According to PBEsol+D3(BJ), AuO₂F₆ [P-1, #2] ([100] axis strained uniaxially by -3%) (remark: doubtful: the average over energy may be far from the value at the Fermi level itself, and can even change the other way) has a density of states within about 0.2 eV of the Fermi level of 0.895 states/eV per atom.
At the WC level, Ru2P [P-62m] shows a density of states within about 0.2 eV of the Fermi level of 0.924 states/eV per atom.
According to Vashishta (force field), 24R-carborundum [R3m, #160] (-1% biaxial strain parallel to (0001)) has an energy relative to the unstrained cell of 3.008 meV/atom and a mean in-plane stress, positive in tension of -4.762 GPa.
At the GGA-PBE level, intermetallic TaNb₂Bi₃ [Cm, #8] (remark: without LO-TO splitting) shows a highest zone-center phonon of 202 cm⁻¹.
At the GGA-PBE level, NbTi3O8 [C2/m] (+0.75% biaxial strain in the (001) plane) shows a magnetic moment of 0.05 μB per atom.
At the revPBE level, Si₇Ge [P-43m, #215] (at the lattice parameters of SnSi₇) shows a calculated band gap of 0.58 eV.
According to MACE-MPA-0 (machine-learned potential), Ge2SSe [C2/m] has a lowest optical phonon at the zone centre (negative if imaginary) of -68.53 cm⁻¹.
At the GGA-PBE level, CuH₂AsO₄ [Pna2₁, #33] (uniaxially strained by -1.5% along [010], zero transverse strain) (remark: doubtful: the gap is so narrow that the bands may be inverted) shows an electron effective mass of 0.53 electron masses.
At the GGA-PBEsol level, B27 titanium monosilicide ([100] axis strained uniaxially by +3%) shows a volume of 14.7 Å³ per atom.
According to GGA-PBEsol, TiLi₄CO₆ [C2, #5] (-3% biaxial strain parallel to (001), zero out-of-plane strain) has a hole mass (harmonic mean over directions) of 1.880 m_e, an energy relative to the unstrained cell of 11.51 meV/atom and a mean in-plane stress, positive in tension of -6.723 GPa.
According to MS2, titanium orthosilicate (TiSiO₄) [P2/c, #13] (remark: doubtful) has an electron effective mass of 2.23 electron masses.
According to GGA-PBEsol, intermetallic NaYBi₆ [P4/mmm, #123] (at 1.5 GPa) has a lattice constant a of 4.778 Å, a lattice constant c of 9.909 Å, a density of 10.03 g/cm³, a mean distance to the nearest neighbour of 3.379 Å, a shortest distance from Y to its first shell of neighbours of 3.379 Å and a longest distance from Y to its first shell of neighbours of 3.436 Å.
At the PET-OMat-S (machine-learned potential) level, ZnB₂CSi [Pmn2₁, #31] (at 3 GPa) (remark: doubtful: it relaxed to a cell whose proportions differ from the given one's by over 8%) shows a volume of 12.2 Å³ per atom.
According to PBE0, copper(I) tetrathiophosphate (Cu₃PS₄) [Pmn2₁, #31] (+2.25% shear deformation between [100] and [001]) has a calculated band gap of 2.91 eV.
At the r²SCAN level, Mo₂GeSi₃ [Amm2, #38] ([100] axis strained uniaxially by +1.6%) shows a lattice constant a of 4.645 Å, a lattice constant b of 4.568 Å, a lattice constant c of 7.894 Å, a density of 6.916 g/cm³, a mean distance to the nearest neighbour of 2.595 Å and a shortest distance from Mo to its first shell of neighbours of 2.603 Å.
According to PET-OMat-S+D3(BJ) (machine-learned potential), CuAsCl4 [C2/m] (remark: without LO-TO splitting) has a highest zone-center phonon of 277 cm⁻¹.
At the MACE-MPA-0 (machine-learned potential) level, Pb₂SbNbO₆ [Pmm2, #25] shows a formation energy of -1.68 eV per atom.
Measurements on unstrained TaO2 (tetragonal, P42/mnm) find a = 4.709, c = 3.065 Å and a density of 10 g/cm³ (298 K). According to r²SCAN, rutile TaO2 [P42/mnm] (+1% biaxial strain in the (001) plane) has a lattice constant a of 5.024 Å, a lattice constant c of 2.831 Å, a density of 9.899 g/cm³, a mean distance to the nearest neighbour of 2.017 Å, a shortest distance from O to its first shell of neighbours of 2.017 Å and a longest distance from O to its first shell of neighbours of 2.088 Å.
At the GGA-PBEsol level, alpha-lithium gallium oxide [R-3m, #166] (remark: without LO-TO splitting) shows a highest zone-center phonon of 565 cm⁻¹.
At the GGA-PBEsol level, GeSiS₄ [I-4, #82] (+1% biaxial strain parallel to (001)) shows a volume of 22.7 Å³ per atom.
According to GGA-PBEsol, KScHf₂O₆ (potassium scandium hafnium oxide) [Amm2, #38] has a hole mass (harmonic mean over directions) of 1.775 m_e.
At the GGA-PBEsol level, Cd₂SeTe [R-3m, #166] (+1.2% biaxial strain parallel to (0001)) shows a strain normal to the (0001) plane of -1.277 %.
At the r²SCAN level, Ba₂CaSn₃O₉ (barium calcium tin oxide) [P-3m1, #164] (at the lattice parameters of Ba₂CaTi₃O₉) shows a mean distance to the nearest neighbour of 2.131 Å and a mean distance from the Sn site to its 6 nearest neighbours of 1.975 Å.
According to PBE+D3(BJ), 2H delafossite silver aluminum oxide (+1.5% biaxial strain parallel to (0001), zero out-of-plane strain) has an electron effective mass of 0.46 electron masses.